Calculated properties

Task: estimate the hybrid DFT (HSE06) result for ZrTi4NbN6 (P3m1).
Answer: computed E_gap 0.00 eV

Task: estimate the HISS result for NaGeSb (P63mc).
Answer: computed E_gap 0.66 eV

Q: What does hybrid DFT (HSE06) give for CaV2O6 (C2/m, no. 12) (ε = +1% along [001], all other strain components zero)?
A: The computed E_gap is 4.50 eV.

Q: What does MS1 give for cobaltite (CoAsS)?
A: The computed E_gap is 1.29 eV.
Measurements on it find a band gap of 0.6 eV (cobaltite, 298 K).